At the transition-state theory on r2SCAN+rVV10 level, one F atom on free-standing monolayer h-BN with a single N vacancy (the relaxed defect's two sides differ, and one is called the upper) (remark: not checked against measurements; only between two bound sites, not for getting free; leaving the opening costs more; rough, by a factor of ten or more; no tunnelling) shows a log10 of the penetration rate constant in s⁻¹ from the landing site when arriving from above, 25 °C of -44.6, a log10 of the prefactor for crossing the barrier through the sheet in s⁻¹ (from where it lands from above, 25 °C) of 12.7, a log10 of the penetration rate constant in s⁻¹ from the landing site when arriving from above, 400 °C of -12.7 and a log10 of the prefactor for crossing the barrier through the sheet in s⁻¹ (from where it lands from above, 400 °C) of 12.7.